First-principles data

r²SCAN on HSE06 geometries gives the oxygen-vacancy pair (O_N–V_Ga) in wurtzite gallium(III) nitride (charge +1, spin 3/2, about Cs symmetry, nucleus: N with 3 Ga at 1.93 to 1.94 Å, with the most spin, mean of 3 alike) (remark: a state with opposed spins is lower; the ground state is unsure) a ¹⁴N quadrupole coupling constant e²qQ/h of 4.20 MHz and a spin-up minus spin-down electron count in the atom's Voronoi cell of 0.848 electrons.

r²SCAN on HSE06 geometries gives aluminum incorporated on the silicon sublattice in sinoite (disilicon dinitride oxide) (charge 0, spin 1/2, about C1 symmetry, nucleus: N with 2 Si at 1.68 to 1.70 Å and 1 Al at 1.81 Å, 2.89 Å from the atom with the most spin) a ¹⁴N quadrupole coupling constant e²qQ/h of -1.08 MHz and a spin-up minus spin-down electron count in the atom's Voronoi cell of 0.084 electrons.

r²SCAN on HSE06 geometries predicts that arsenic incorporated on the nitrogen sublattice in 2H-aluminum nitride (charge +2, spin 1, about Cs symmetry, nucleus: N with 4 Al at 1.85 to 1.91 Å, 3.13 Å from the atom with the most spin, mean of 2 alike) has a ¹⁴N quadrupole coupling constant e²qQ/h of -0.47 MHz and a spin-up minus spin-down electron count in the atom's Voronoi cell of 0.101 electrons.

r²SCAN on HSE06 geometries predicts that Ge on Si's site next to a vacancy of N in beta-Si3N4 in P63/m (charge 0, spin 1/2, on the N site with 3 Si at a mean 1.73 Å, about Cs symmetry, nucleus: N with 3 Si at 1.74 to 1.75 Å, 1.74 Å from the atom with the most spin) has a ¹⁴N quadrupole coupling constant e²qQ/h of -2.29 MHz and a spin-up minus spin-down electron count in the atom's Voronoi cell of 0.022 electrons.

PBEsol on HSE06 geometries gives interstitial N in BN in F-43m (charge +1, spin 1, about D2d symmetry, nucleus: N with 4 B at 1.52 to 1.58 Å, 2.25 Å from the atom with the most spin, mean of 8 alike) (remark: the sign means little, as η is near 1) a ¹⁴N quadrupole coupling constant e²qQ/h of -0.45 MHz.

r²SCAN on HSE06 geometries gives the carbon-nitrogen pair (C_Si–N_i) in diamond cubic silicon in Fd-3m (charge 0, spin 1/2, about C1 symmetry, nucleus: N with 3 Si at 1.73 to 1.79 Å, part of the defect, 1.73 Å from the atom with the most spin) a ¹⁴N quadrupole coupling constant e²qQ/h of -2.42 MHz and a spin-up minus spin-down electron count in the atom's Voronoi cell of 0.022 electrons.

r²SCAN on HSE06 geometries gives the nitrogen-vacancy pair (N_O–V_La) in hexagonal lanthana (charge +1, spin 1/2, on the O site with 4 La at a mean 2.39 Å, about C1 symmetry, nucleus: N with 2 O at 1.36 to 1.37 Å and 3 La at 2.96 to 3.26 Å, part of the defect and with the most spin) a ¹⁴N quadrupole coupling constant e²qQ/h of 4.92 MHz and a spin-up minus spin-down electron count in the atom's Voronoi cell of 0.642 electrons.

r²SCAN on HSE06 geometries gives nitrogen incorporated on the oxygen sublattice in sapphire (aluminum oxide) (charge +2, spin 1/2, about C1 symmetry, nucleus: N with 1 O at 1.44 Å and 3 Al at 1.96 to 2.11 Å, part of the defect and with the most spin) a ¹⁴N quadrupole coupling constant e²qQ/h of -7.63 MHz and a spin-up minus spin-down electron count in the atom's Voronoi cell of 0.702 electrons.

r²SCAN on HSE06 geometries predicts that the nitrogen-vacancy pair (N_O–V_Zn) in monoclinic InGaZnO4 (IGZO) in P2/m (Ga and Zn ordered in rows, charge -2, spin 1/2, on the O site with 2 Ga and 2 Zn at a mean 2.03 Å, about Cs symmetry, nucleus: N with 2 Ga at 1.90 Å and 1 Zn at 1.95 Å, part of the defect and with the most spin) has a ¹⁴N quadrupole coupling constant e²qQ/h of 4.04 MHz and a spin-up minus spin-down electron count in the atom's Voronoi cell of 0.895 electrons.

r²SCAN on HSE06 geometries predicts that the boron-nitrogen pair (B_Si–N_O) in α-quartz silicon dioxide in P3_221 (charge +1, spin 1/2, about C1 symmetry, nucleus: N with 1 O at 1.33 Å, 1 B at 1.54 Å and 1 Si at 1.89 Å, part of the defect and with the most spin) has a ¹⁴N quadrupole coupling constant e²qQ/h of 4.96 MHz and a spin-up minus spin-down electron count in the atom's Voronoi cell of 0.658 electrons.

r²SCAN on HSE06 geometries gives nitrogen incorporated on the silicon sublattice in zincblende SiGe (an ordered alloy, charge 0, spin 1/2, about Td symmetry, nucleus: N with 4 Ge at 2.11 to 2.13 Å, part of the defect, 2.11 Å from the atom with the most spin) a ¹⁴N quadrupole coupling constant e²qQ/h of 0.00 MHz and a spin-up minus spin-down electron count in the atom's Voronoi cell of 0.086 electrons.

HSE06 hybrid DFT predicts that the nitrogen-hydrogen pair (N_O–H_i) in baddeleyite-type hafnia (charge +1, spin 1/2, on the O site with 3 Hf at a mean 2.08 Å, about C1 symmetry, nucleus: N with 1 H at 1.03 Å and 3 Hf at 2.17 to 2.50 Å, part of the defect and with the most spin) (remark: this charge is never the stable one; the sign means little, as η is near 1) has a ¹⁴N quadrupole coupling constant e²qQ/h of 4.92 MHz and an asymmetry parameter η of 0.90.